- α-quartz SiO2 (P3221), C on Si's site next to interstitial Li, charge +1, C2 symmetry: HSE06 at r2SCAN's lattice mean distance from C to 2 O neighbours (for the defect's C) 1.360 Å
- monoclinic HfO2 (P21/c), C on O's site, charge +4, at a 3-fold site of O, C1 symmetry: HSE06 at r2SCAN's lattice mean distance from C to 2 O neighbours (for the defect's C) 1.304 Å